With DFT-PBEsol, we obtain for orthorhombic InOF (space group Fddd, #70) a calculated smallest direct gap of 1.461 eV.
With DFT-PBEsol, we obtain for tetragonal BaNi₂As₂ (uniaxial ε_[110] = +2.4%, ε_⊥ = 0) a mean distance to the nearest neighbour of 2.552 Å, a shortest distance from Ni to its first shell of neighbours of 2.342 Å and a longest distance from Ni to its first shell of neighbours of 2.342 Å.
Calculations on rhombohedral Zn₂PI (space group R3m, #160) (at 1.5 gigapascals) with DFT-PBEsol yield a lowest optical phonon at the zone centre (negative if imaginary) of 46.46 cm⁻¹.
Calculations on rhombohedral Zr₅C₂N₃ (space group R3̄m, #166) with PET-OMat-S (machine-learned potential) yield a shear modulus (Hill average) of 144.3 GPa, a Young's modulus (Hill average) of 357.8 GPa, an elastic constant C11 of 419.2 GPa, an elastic constant C12 of 130.3 GPa, an elastic constant C13 of 142.3 GPa and an elastic constant C33 of 397.3 GPa.
Calculations on CoPtCu (space group P3m1) (-0.8% biaxial strain in the (0001) plane) with EAM (force field) yield a volume of 12 Å³/atom.
Calculations on hexagonal Rb₂CdHfSe₄ (space group P6̄m2, #187) (+1.5% biaxial strain in (0001), no Poisson relaxation) with rev-vdW-DF2 (remark: doubtful) yield a density of states within about 0.2 eV of the Fermi level of 0.550 states/eV per atom.
With DFT-PBE, we obtain for TiWN2 (space group P4/mmm) an energy of formation of -0.8 eV/atom.
Calculations on rhombohedral GaLu₃O₆ (space group R3, #146) with DFT (LDA) yield an energy of formation of -3.4 eV/atom.